Formula, Space group, Theory, Remark, Bulk modulus K [GPa]
NbAl, P-6m2, GGA-PBEsol, -, 147
Sr3CaLi2, P4/mmm, SevenNet-0 (machine-learned potential), -, 11
RbVOCl4, C2, PET-OMat-S (machine-learned potential), doubtful: it relaxed to a cell whose proportions differ from the given one's by over 8%, 5
Mg4Nb2O9, P63/m, GGA-PBEsol, -, 127
MgTiIrIn, F-43m, r²SCAN, -, 148
Ta2P, P-62m, GGA-PBEsol, -, 240
AgTlSnCl3F3, P1, SevenNet-l3i5 (machine-learned potential), -, 10
Ca3GaN3, P4/mmm, HSEsol, -, 80